First-principles data

Task: estimate the rMS-RPBEl result for STeTi (P2/m, no. 10).
Answer: density of states within about 0.2 eV of the Fermi level 0.276 states/eV per atom

Q: What does HSE06 hybrid DFT give for the (110) surface of FeIrCo4 (Pmmm) (8.2 Å film) (remark: not the ground state)?
A: The density of states within about 0.2 eV of the Fermi level is 0.315 states/eV per atom, the spin polarisation near the Fermi level is -27.59 % and the largest spin moment on one atom is 3.335 μB.